We ran PBEsol on Ta2SrBa3O9 (space group P-3m1, No. 164) (ε_biax = +2% in the (11-20) plane) and found that its me* is 0.64 m0.

We ran PET-OMAD-S (machine-learned potential) on Al4P3As (space group I-42m) and found that its average volume per atom is 21.0 Å³ per atom.

When AuCoSi2 (space group Pmn21, No. 31) ([100] axis strained uniaxially by -2.4%) is calculated with PBE, the DOS within ~0.2 eV of EF is 0.367 states/eV per atom, the energy difference ΔE with respect to the unstrained lattice is 2.693 meV per atom and the uniaxial stress (+ tensile, − compressive) is -2.406 GPa.

When Zr2CaBaO6 (space group P4/mmm, No. 123) is calculated with SevenNet-l3i5 (machine-learned potential), the average volume per atom is 14.9 Å³ per atom.

When Ti5HfN6 (space group P-1, No. 2) (ε_biax = +2.4% in the (100) plane) is calculated with GFN1-xTB (tight binding), the energy difference ΔE with respect to the unstrained lattice is 14.17 meV per atom and the half-trace of the in-plane stress tensor (compression negative) is 8.437 GPa.

We ran PET-OMAD-S (machine-learned potential) on half-Heusler SnInLi (space group F-43m, No. 216) and found that its formation energy per atom is -0.24 eV/atom.

When CdSnO2 (space group P4mm) is calculated with LDA, the formation energy per atom is -1.20 eV/atom.

When Mo2SeTe3 (space group P-6m2) (-3% biaxial strain in the (0001) plane) is calculated with rev-vdW-DF2, the average volume per atom is 23.0 Å³ per atom.

We ran WC on a two-dimensional crystal of ZrS2 (zirconium disulphide) (uniaxial strain of -0.75% parallel to the shortest primitive vector) and found that its ionisation energy is 6.33 eV.

We ran PBE+D3 on Sn2CaSrO6 (space group Fm-3m, No. 225) and found that its me* is 0.16 m0.

When MoWO6 (space group P4/nmm, No. 129) (5 GPa) is calculated with r2SCAN, the dilatation ΔV/V is -3.267 %.

When ZnMgO2 (space group P3m1, No. 156) (2.5 GPa) is calculated with PBEsol, the calculated energy band gap is 1.74 eV. In experiments on Mg0.5Zn0.5O (alloy), the band gap is 4.5 eV (film).

We ran PBE on BaMnO3 (barium manganese trioxide) (space group P63mc, No. 186) (ferromagnetic) and found that its net spin moment is 0.60 μB per atom.

We ran r2SCAN on Nb3HfS8 (space group I-42m, No. 121) (remark: doubtful) and found that its DOS within ~0.4 eV of EF is 0.735 states/eV per atom.

When GeSb2Se4 (space group I-4m2, No. 119) is calculated with PBEsol, the formation energy per atom is -0.17 eV/atom.

We ran PBEsol on Al3Ga2ScN6 (space group P3m1, No. 156) and found that its formation energy per atom is -1.20 eV/atom.